beta-Zn2V2O7 in C2/m, +5.4% shear strain between [010] and [100] by PET-OMat-S (machine-learned potential) → energy relative to the unstrained cell -6.497 meV/atom, shear stress -0.431 GPa
MgSiO₃ in P2₁/c, #14, +3% biaxial strain parallel to (100), zero out-of-plane strain by r²SCAN → energy relative to the unstrained cell 10.65 meV/atom, mean in-plane stress, positive in tension 4.705 GPa
Zr₂PtS₆ in P3̄1m, #162, +2% biaxial strain parallel to (0001), zero out-of-plane strain by PET-MAD-S 1.6+D3(BJ) (machine-learned potential) → energy relative to the unstrained cell 7.652 meV/atom, mean in-plane stress, positive in tension 2.700 GPa
CuAl₂O₄ spinel, uniaxially strained by +1% along [111], zero transverse strain by MACE-MPA-0 (machine-learned potential) → energy relative to the unstrained cell 0.915 meV/atom, uniaxial stress, positive in tension 2.983 GPa
Bi₂SbTe₃ in P3̄m1, #164, uniaxial [0001] strain of -3% by rev-vdW-DF2 → energy relative to the unstrained cell 3.377 meV/atom, uniaxial stress, positive in tension -0.966 GPa
Sr2Cu2ZrSe5 in C2/m, -1.5% uniaxial strain along [010] by GGA-PBEsol → energy relative to the unstrained cell 1.632 meV/atom, uniaxial stress, positive in tension -1.498 GPa
PbTi3O7 in P21/m, +1.5% uniaxial strain along [010] by r²SCAN → energy relative to the unstrained cell 1.842 meV/atom, uniaxial stress, positive in tension 3.350 GPa
L12 TiPd3 in Pm-3m, +1.2% biaxial strain in the (111) plane by mBEEF → energy relative to the unstrained cell 4.692 meV/atom, mean in-plane stress, positive in tension 4.514 GPa
Ru7Al in Fm-3m, +2.25% shear strain between [110] and [001] by GFN1-xTB (tight binding) → energy relative to the unstrained cell 3.642 meV/atom, shear stress 3.845 GPa
Ag₂SiTe₃ in Imm2, #44, uniaxial [100] strain of +0.75% by SCAN+rVV10 → energy relative to the unstrained cell 0.184 meV/atom, uniaxial stress, positive in tension 0.283 GPa
Mo₁₅Sn₂Se₁₉ in R3̄c, #167, -3% biaxial strain parallel to (0001), zero out-of-plane strain by r²SCAN → energy relative to the unstrained cell 14.07 meV/atom, mean in-plane stress, positive in tension -3.691 GPa
N-Nb₂O₅ in C2/m, #12, -2% biaxial strain parallel to (001) by GGA-PBEsol → energy relative to the unstrained cell 13.96 meV/atom, mean in-plane stress, positive in tension -7.906 GPa
Si₂CP₄ in Aea2, #41, +5.4% shear deformation between [010] and [100] by r²SCAN → energy relative to the unstrained cell 1.195 meV/atom, shear stress 0.344 GPa
LuAu2 in P6/mmm, +3.6% uniaxial strain along [0001] by GGA-PBEsol (remark: doubtful) → energy relative to the unstrained cell 9.063 meV/atom
Ba2GeSe4 in P21/m, +3% biaxial strain in the (100) plane by PET-OMAD-S (machine-learned potential) → energy relative to the unstrained cell 6.233 meV/atom, mean in-plane stress, positive in tension 1.101 GPa
Hf₂GeSiO₈ in I4̄, #82, +0.5% biaxial strain parallel to (001) by SevenNet-0 (machine-learned potential) → energy relative to the unstrained cell 0.719 meV/atom, mean in-plane stress, positive in tension 2.251 GPa